Calculated properties

r²SCAN with hybrid band edges predicts that amorphous Ta0.9Al0.1O2.4 on 4H-SiC (remark: a learned potential made the glass; this method failed a lab check: barrier for electrons) has an electron barrier of 0.238 eV.
r²SCAN+rVV10 with HSE06 band edges predicts that hexagonal WC(10-10) on cubic CdSe(100) (remark: this method failed a lab check: a barrier's change between two metals on one substrate) has an electron barrier of 0.19 eV and a hole barrier of 1.20 eV.
r²SCAN+rVV10 with HSE06 band edges predicts that hexagonal MnAs(10-11) on trigonal HfS2(0001) (remark: this method failed a lab check: a barrier's change between two metals on one substrate) has an electron barrier of 0.23 eV and a hole barrier of 1.61 eV.
r2SCAN gives Os in contact with ZnS(110) an interface energy of 2.34 J/m².
r²SCAN with HSE06 band edges gives Ta2Ni on GaN(000-1) (remark: this method failed its lab check) an electron barrier of 1.03 eV and a hole barrier of 2.12 eV.
r²SCAN+rVV10 with HSE06 band edges predicts that NaCl-type TbAs(100) on monoclinic V2Se9(110) (remark: this method failed a lab check: a barrier's change between two metals on one substrate; 4f levels left out) has an electron barrier of 0.97 eV and a hole barrier of 0.56 eV.
r²SCAN+rVV10 gives P63/mmc Zr(0001) on R-3m SrSn2As2(0001) a work of separation of 1.54 J/m², a shortest distance across of 2.73 Å and a contact potential of 0.61 eV.
r²SCAN+rVV10 predicts that hexagonal YSi2(10-11) on body-centered cubic Mo(110) has a work of separation of 3.63 J/m², a shortest distance across of 2.47 Å and a contact potential of -0.47 eV.
r²SCAN+rVV10 predicts that body-centered cubic V(100) on bcc Cr(100) has a work of separation of 5.54 J/m², a shortest distance across of 2.56 Å and a contact potential of 0.10 eV.
r²SCAN+rVV10 with HSE06 band edges predicts that cubic V3Sn(100) on rhombohedral Al2O3(01-12) (remark: this method failed a lab check: a barrier's change between two metals on one substrate) has an electron barrier of 2.99 eV and a hole barrier of 5.21 eV.
r²SCAN with HSE06 band edges gives CrB on AlGaSb2(001) (remark: this method failed its lab check) an electron barrier of 0.84 eV and a hole barrier of 0.01 eV.
HSE06 gives ruthenium substitution for nickel at the NiGe(001)/Ge(001) interface (1.03×10¹⁴ atoms/cm²) (remark: the Fermi level reaches a band edge; an idealized interface; the same calculation in r2SCAN failed its lab check) an electron barrier of 0.75 eV and a hole barrier of -0.01 eV.
r²SCAN with HSE06 band edges predicts that MoSi2 in contact with Si(111), with Bi segregated at the interface (remark: this method failed its lab check) has an electron barrier of 0.43 eV and a hole barrier of 0.69 eV.
r2SCAN gives Zr2Ga on AlGaN2(000-1) an interface energy of -0.71 J/m².
r²SCAN with HSE06 band edges predicts that ZrH in contact with AlP(001) (remark: this method failed its lab check) has an electron barrier of 0.45 eV and a hole barrier of 1.81 eV.
r²SCAN with HSE06 band edges predicts that a Ni3Ti/a-HfO2 stack (remark: a learned potential made the glass; doubtful) has a hole barrier of 3.781 eV.
r²SCAN with HSE06 band edges gives a Ni3Mg/a-Al2O3 stack (remark: a learned potential made the glass; doubtful) a hole barrier of 4.73 eV.
r²SCAN+rVV10 gives cubic SrHg(100) on cubic InP(100) (remark: this method failed a lab check: work of separation) a work of separation of 1.50 J/m².
r²SCAN+rVV10 predicts that R-3m PtCoO2(0001) on Fm-3m NaI(100) (remark: this method failed a lab check: work of separation) has a work of separation of 1.21 J/m².
r²SCAN with HSE06 band edges gives Ho in contact with CdTe(110) (remark: this method failed a lab check: a barrier's change between two contacts on one III–V crystal; this method failed a lab check: a barrier's change between two nitrides or other such compounds on Si or Ge; 4f levels left out) an electron barrier of -0.17 eV and a hole barrier of 1.42 eV.
r²SCAN+rVV10 gives orthorhombic Sr3As4(010) on rhombohedral RbSmO2(0001) a work of separation of 0.19 J/m², a shortest distance across of 3.50 Å and an interface dipole of 0.93 eV.
r²SCAN+rVV10 predicts that Sb(0001) in contact with LaB6(111) (calcium hexaboride type) has a work of separation of 0.54 J/m², a work of adhesion (at most twice the metal's surface energy) of 0.54 J/m², a contact angle of 37 degrees and a spacing of 2.47 Å.
r2SCAN gives largely disordered NbSc on amorphous HfSiO4 with 4.5 O/nm² between them (remark: a learned potential made the glass) a work function of the parted electrode of 3.140 eV.
r²SCAN+rVV10 predicts that Pnma Ni2Si(001) on Pca21 HfO2(110) (remark: this method failed a lab check: work of separation) has a work of separation of 2.43 J/m².
r²SCAN+rVV10 gives Fm-3m Co2FeGa(111) on P-3m1 La2O2Se(0001) a shortest distance across of 2.09 Å and an interface dipole of 1.68 eV.
HSE06 + SOC predicts that Zn0.75Mg0.25S0.0625Te0.9375/InAs on InAs(110) has a hole barrier from the first layer into the second of -0.301 eV, a calculated first layer's gap of 2.108 eV and a calculated second layer's gap of 0.300 eV.
r²SCAN+rVV10 with HSE06 band edges gives P21/m Ta2Se3(10-1) on Pnnm OsSb2(101) (remark: this method failed a lab check: a barrier's change between two metals on one substrate) an electron barrier of 0.62 eV and a hole barrier of 0.27 eV.
r2SCAN gives a crystalline AuCu/a-ZrO2 stack (remark: a learned potential made the glass) a work function of the parted electrode of 4.887 eV and a unrelaxed work of separation of 0.911 J/m².
r²SCAN+rVV10 with HSE06 band edges gives D03 Fe3Si(110) on tetragonal ZnSnAs2(110) (remark: this method failed a lab check: a barrier's change between two metals on one substrate) an electron barrier of -0.13 eV and a hole barrier of 0.77 eV.
r²SCAN+rVV10 gives tetragonal BaTiO3(110) on monoclinic AlGa3N4(010) [wurtzite (11-20)] a work of separation of 1.56 J/m², a shortest distance across of 1.80 Å and an interface dipole of -1.58 eV.
r²SCAN+rVV10 gives Ta(110) in contact with MoSi2(001) (molybdenum disilicide type) a spacing of 1.91 Å.
r²SCAN+rVV10 with HSE06 band edges predicts that P-3m1 CaMg2N2(10-11) on P-1 CaGe2O5(100) has a valence offset (film less substrate) of 3.42 eV and a conduction offset (film less substrate) of 2.06 eV.